gas-phase dissociation Nb(NEt2) → Nb + NEt2 by r²SCAN-D4//ωB97X-D3(BJ) (remark: not checked against measurements) → bond dissociation energy (BDE) at 0 K 3.29 eV
dissociation of GeCl₂(NH₃) into GeCl(NH₃) and Cl in the gas phase by PBE0-D3(BJ)//ωB97X-D3(BJ) (remark: not checked against measurements) → bond dissociation energy (BDE) at 0 K 4.14 eV
gas-phase dissociation V(NMe2)4 → V(NMe2)3 + NMe2 by ωB97M-V//ωB97X-D3(BJ) (remark: not checked against measurements) → bond dissociation energy (BDE) at 0 K 2.89 eV
dissociation of TiF₄ into TiF₃ and F in the gas phase by B2GP-PLYP-D3(BJ)//ωB97X-D3(BJ) (remark: not checked against measurements) → bond dissociation energy (BDE) at 0 K 5.71 eV
dissociation of WOCl₃ into WOCl₂ and Cl in the gas phase by ωB97M-V//ωB97X-D3(BJ) (remark: not checked against measurements; a ground state's spin is unsure) → bond dissociation energy (BDE) at 0 K 3.74 eV
dissociation of WF₄Cl into WF₃Cl and F in the gas phase by ωB97M-V//ωB97X-D3(BJ) (remark: not checked against measurements; a ground state's spin is unsure) → bond dissociation energy (BDE) at 0 K 4.78 eV
gas-phase dissociation SiMe(OMe)2 → SiMe(OMe) + OCH3 by CCSD(T)//ωB97X-D3(BJ) (remark: not checked against measurements) → bond dissociation energy (BDE) at 0 K 3.34 eV
bond scission in a free AlF₃(CO) molecule to form AlF₃ and CO by B2GP-PLYP-D3(BJ)//ωB97X-D3(BJ) (remark: not checked against measurements) → bond dissociation energy (BDE) at 0 K 0.61 eV
dissociation of NbO(NH₂)₃ into Nb(NH₂)₃ and O in the gas phase by r²SCAN-D4//ωB97X-D3(BJ) (remark: not checked against measurements; a structure keeps a stray imaginary mode) → bond dissociation energy (BDE) at 0 K 8.04 eV
the gas-phase dissociation Hf(SiH3)Cl3 → Hf(SiH3)Cl2 + Cl by ωB97M-V//ωB97X-D3(BJ) (remark: not checked against measurements) → bond dissociation energy (BDE) at 0 K 5.44 eV
the gas-phase dissociation IrCp(CO)(PF3) → IrCp(PF3) + CO by r²SCAN-D4//ωB97X-D3(BJ) (remark: not checked against measurements; a ground state's spin is unsure) → bond dissociation energy (BDE) at 0 K 3.24 eV
the gas-phase dissociation SiH3(CH2Ph) → SiH2(CH2Ph) + H by ωB97M-V//ωB97X-D3(BJ) (remark: not checked against measurements) → bond dissociation energy (BDE) at 0 K 3.94 eV
dissociation of NbCl₂ into NbCl and Cl in the gas phase by B2GP-PLYP-D3(BJ)//ωB97X-D3(BJ) (remark: not checked against measurements) → bond dissociation energy (BDE) at 0 K 5.11 eV
bond scission in a free TiF(NH₃) molecule to form TiF and NH₃ by r²SCAN-D4//ωB97X-D3(BJ) (remark: not checked against measurements; a ground state's spin is unsure) → bond dissociation energy (BDE) at 0 K 1.00 eV
the gas-phase dissociation BCl2(O2CH) → BCl2 + O2CH by r²SCAN-D4//ωB97X-D3(BJ) (remark: not checked against measurements) → bond dissociation energy (BDE) at 0 K 5.10 eV
gas-phase dissociation SnMeBr2 → SnBr2 + CH3 by r²SCAN-D4//ωB97X-D3(BJ) (remark: not checked against measurements) → bond dissociation energy (BDE) at 0 K 0.95 eV